Computed values

Q: What does HISS give for O vacancy with 2 added H atoms near the amorphous La2O3/amorphous SiO2 interface (6.0 Å into the amorphous SiO2 from interface 1) (remark: one site in one model; a metastable level in HSE06; the passivant doesn't stay bonded at the defect; the same calculation in HSE06 missed its lab check)?
A: The +2/+1 trap level above the valence band edge of amorphous La2O3 is 2.75 eV.